{"formula": "monoclinic Ag3CuIr4O32S8", "sg": "C2/m", "xc": "HSE06", "E_f [eV atom⁻¹]": -1.05}